Computed values

hexagonal Pt2Si3 (P6_3/mmc, No. 194) | r2SCAN+rVV10 | D(E) averaged from about 0.4 eV below to about 0.4 eV above E_F: 0.259 states/eV per atom
orthorhombic Au3Pd2CuCa6 (Cmmm, No. 65) | LDA | D(E) averaged from about 0.4 eV below to about 0.4 eV above E_F: 0.507 states/eV per atom | E_mix (ref. Ca2PdAu and Ca2CuAu, both P4/mmm): -5.397 meV per atom
monoclinic Al5Cu2AgCo2 (Cm, No. 8), V_{Al} (q = 0) defect (6-fold site), 30-atom cell | r2SCAN+SOC (remark: doubtful: the average over energy may be far from the value at the Fermi level itself, and can even change the other way) | D(E) averaged from about 0.4 eV below to about 0.4 eV above E_F: 0.438 states/eV per atom
tetragonal YSi3 (I4/mmm, No. 139), In_{Si} defect (site 2 of 2), 1 in 24 | BEEF-vdW | D(E) averaged from about 0.4 eV below to about 0.4 eV above E_F: 0.376 states/eV per atom